{"formula": "ScHf5N5", "sg": "C2/m", "xc": "linear response in r2SCAN", "electron-phonon coupling λ": 0.53}
{"formula": "Sc3Ni3Zn", "sg": "Cmcm", "xc": "linear response in r2SCAN", "electron-phonon coupling λ": 0.32}
{"formula": "Nb4GaGeC2", "sg": "P-6m2", "xc": "linear response in r2SCAN", "electron-phonon coupling λ": 0.41}
{"formula": "Sc3Bi2Se", "sg": "P-3m1", "xc": "linear response in r2SCAN", "electron-phonon coupling λ": 0.30}
{"formula": "Hf3Os", "sg": "I-42m", "xc": "linear response in PBEsol", "electron-phonon coupling λ": 1.21}
{"formula": "Hf4N3", "sg": "C2/m", "xc": "linear response in r2SCAN", "electron-phonon coupling λ": 0.48}
{"formula": "In4AsSe3", "sg": "I4/mmm", "xc": "linear response in r2SCAN", "electron-phonon coupling λ": 0.72}
{"formula": "Ho6BeS5", "sg": "C2/m", "xc": "linear response in r2SCAN", "electron-phonon coupling λ": 0.29}
{"formula": "SrMg3Ga", "sg": "P2_1/m", "xc": "linear response in r2SCAN", "electron-phonon coupling λ": 0.33}
{"formula": "Ti3GeN2", "sg": "P6_3/mmc", "xc": "linear response in PBEsol", "electron-phonon coupling λ": 0.46}
{"formula": "Y2NiP2", "sg": "P63/mmc", "xc": "linear response in r2SCAN", "electron-phonon coupling λ": 0.23}